Compound; Symmetry; Case; Method; Lowest Γ-point phonon frequency excluding acoustic modes (imaginary reported as negative) [1/cm]
AgMn2InTe4; I-42m, #121; under biaxial strain of -0.75% in the (001) plane; MACE-MPA-0+D3(BJ) (machine-learned potential); 35.21